With r2SCAN on HSE06 geometries, we obtain for a N_P-H_i pair in ZB indium(III) phosphide (charge 0, spin 1/2, about C3v symmetry, nucleus: P with 4 In at 2.55 to 2.56 Å, 6.34 Å from the atom with the most spin, mean of 3 alike) (remark: the isotropic part lacks core polarization) an A_iso(³¹P) of 55.5 MHz and a ³¹P dipolar HFC A_dip (A∥ = A_iso + 2A_dip) of 5.31 MHz.
Calculations on interstitial O near the interface of orthorhombic Hf0.5Zr0.5O2(100) on amorphous Al2O3 (4.4 Å into the amorphous Al2O3 from interface 1, bonded to 3 Al at charge 0, bonded to 3 Al at charge -2) with HSE (remark: one site in one model; the defect moves or rebonds away from this site; not converged with the cell's size; a charge may be bound only by the small cell; its depth differs with its charge; this method missed its lab check) yield an effective U for charge state -1 of -0.90 eV.
Calculations on the reaction N(CH3)2* → CH3NCH2* + H* on Co/Si-terminated CoSi(100) precovered with 12.8 Si per nm² (1.17 nm² cell) with rev-vdW-DF2 (remark: this method missed its lab check on clean surfaces' barriers; the surface itself rearranges; the barrier may be too high, as the path starts above the reactants' lowest state) yield a reverse activation energy relative to the separately adsorbed products of 1.33 eV.
With r2SCAN + T-matrix and Boltzmann transport, we obtain for the S_As defect in cubic boron monoarsenide (1 × 10²⁰ cm⁻³ neutral defects, each with 1 unpaired spin) (remark: this method missed its lab check; leaves out scattering by the defect's spin or reorientation) a thermal conductivity (lattice part, 200 K) of 227 W/m-K, a thermal conductivity (lattice part, 400 K) of 144 W/m-K and a thermal conductivity (lattice part, 600 K) of 116 W/m-K.
With DD-PBE0 on HSE06 geometries, we obtain for a Ca_Hf-N_O pair in monoclinic hafnium dioxide [P21/c] (charge -2, spin 1/2, on the O site with 4 Hf at a mean 2.20 Å, about C1 symmetry, nucleus: Hf with 6 O at 2.04 to 2.30 Å and 1 N at 2.14 Å, 2.14 Å from the atom with the most spin) a net spin within the atom's Voronoi cell of -0.003 electrons.
Calculations on a Si_Hf-V_O pair in hafnon (hafnium orthosilicate) (charge +2, atom: O with 2 Si at 1.66 to 1.76 Å and 1 Hf at 2.32 Å, 4.3 Å from the defect) with r2SCAN ΔSCF (remark: such values missed their lab check) yield a ΔEB(O 1s) relative to the perfect crystal of 1.60 eV, an initial-state term of ΔEB(O 1s) (defective minus perfect crystal) of 1.41 eV and a final-state relaxation contribution to the O 1s BE shift from the perfect-lattice value of 0.19 eV.
Calculations on the reaction Si-H* + BEt3 → Si-BEt2* + C2H6 (ligand exchange on a hydrogen-ended surface) on (2×1) dimer reconstruction of silicon (100) bearing one chemisorbed hydrogen atom on each dimer atom (1.18 nm² supercell) with RPBE//r2SCAN+rVV10 (remark: not checked against measurements) yield an activation energy from the adsorbed state of 1.32 eV, a transition-state energy relative to the separated reactants of 1.73 eV, a back-reaction barrier from the surface-bound products of 1.51 eV and an effective barrier with desorption included (largest climb from any state to a later one along the reaction path) of 1.73 eV.
With ωB97M-V//ωB97X-D3(BJ), we obtain for the ligand redistribution Sn(C2H5)Cl3(g) + Zn(C2H5)2(g) → Sn(C2H5)2Cl2(g) + Zn(C2H5)Cl(g) an Eckart tunnelling correction κ for the highest-energy TS at 100 °C of 1, an Eckart tunnelling correction κ for the highest-energy TS at 200 °C of 1, an Eckart tunnelling correction κ for the highest-energy TS at 300 °C of 1 and an Eckart tunnelling correction κ for the highest-energy TS at 400 °C of 1.
Calculations on the band of the Mo-Cl stretch of Cl bonded to Mo (mixed with the motion of the slab's own bonds; one mode per cell) at the reacting site after the step O-H* + MoO2Cl2 → O-MoO2Cl* + HCl on TiN(111) with a full next-N-site layer of O, one in three of them bearing H (cell area 0.9 nm²) with r2SCAN+rVV10 (remark: an idealized termination; the product may have lower forms) yield a ⟨d⟩ of the stretching bonds of 2.249 angstrom, a longitudinal Cartesian force constant between the bonded atoms of 16.7 eV/Å² and a weight of the assigned motion in the band of 50 %.
Calculations on adsorbed IrO(hfac) on iridium (100) (hfac: hexafluoroacetylacetonate) with r2SCAN+rVV10//rev-vdW-DF2 (remark: the same calculation in rev-vdW-DF2 missed its lab check) yield a reaction energy of formation from solid iridium and the gases H2O, CH4, HF and H2 of 9.48 eV.
Calculations on diffusion of the Cu vacancy along the Σ5 (310)[001] symmetric tilt grain boundary in θ-CuAl2 with r²SCAN (remark: not checked against measurements) yield an Em along [001] of 1.08 eV, an Em along [1-30] of 1.98 eV, a lowest activation energy for migration along the boundary minus that in the bulk of 0.24 eV and a migration barrier in the easiest direction minus the bulk's, plus the segregation energy of -0.01 eV.
With rev-vdW-DF2, we obtain for CH3OH* → CH2OH* + H* on Mo(110) already carrying 8.0 × 10¹⁴ O adatoms/cm² (surface cell area 1.12 nm²) (remark: this method missed its lab check on clean surfaces' barriers) a barrier height from the adsorbed reactant to the transition state of 1.13 eV, a reverse activation energy relative to the separately adsorbed products of 1.10 eV and a change in apparent activation energy relative to the clean surface, both measured from the gas phase of 0.36 eV.
Calculations on vapor-phase GeH2 insertion into a bond of Si(CH3)4 producing CH3GeH2Si(CH3)2CH3 with ωB97M-V//ωB97X-D3(BJ) (remark: this method missed its lab check on activation energies) yield a singlet TS enthalpy relative to isolated reactants (T = 298 K) of 71.4 kJ/mol.
With LAK on r2SCAN geometries, we obtain for a Ga atom (bonded to 4 O at 1.80 to 1.94 Å) in non-crystalline In–Ga–Zn oxide with [In]:[Ga]:[Zn] = 2:3:1 (defect-free, melt-quenched sample 5) (remark: such values missed their lab check; a learned potential made the glass) a ⁷¹Ga quadrupolar coupling constant C_Q of 26.2 MHz.
With r2SCAN on r2SCAN+rVV10 geometries, we obtain for a C atom (bonded to 3 H and C; one of 2 alike) of intact adsorbed SiMe3(NEt2) on bare (110)-oriented tungsten surface (areal coverage of 0.88 per square nanometer) a ground-state Bader charge of C of 0.00 e.
With r2SCAN+rVV10, we obtain for layered h-AlN (constrained flat) with 12.5 cat.% Ca and charge-compensating nitrogen vacancies (4.17% of N sites) (fully relaxed, single Al42Ca6N46 SQS) a V per cation of 20.81 Å3 and an axial ratio of 1.274.